Calculated properties

Task: estimate the r2SCAN result for an O atom (neighbours Ga at 1.85 Å (which has 3 O), Ga at 1.89 Å (5 O), Zn at 1.94 Å (5 O); 3.2 Å from the defect) at an O vacancy holding one H (charge 0; as H on metal; the missing O was bonded to 1 In, 1 Ga and 2 Zn; nearest metals Ga at 1.8 Å, Zn at 2.1 Å, In at 2.4 Å, Zn at 2.5 Å and Ga at 3.5 Å) in amorphous InGaZnO4 quenched at 3 K/ps (remark: a learned potential made the glass; it may ionize in a larger cell; this form is never the stable one in HSE06).
Answer: net s spin on the atom (in its PAW sphere) 0.006 electrons and net p spin on the atom (in its PAW sphere) 0.058 electrons